Simulation summary

compound  symmetry  case  theory  calculated lowest direct bandgap [eV]
trigonal Sr₂SnTe₃  P3̄m1  lattice parameters set to Ca₂SnTe₃ values  GW (G0W0 from r2SCAN)  2.018
Pb3STe2  Immm  +1.5% biaxial strain in the (010) plane  DFT-r2SCAN  0.834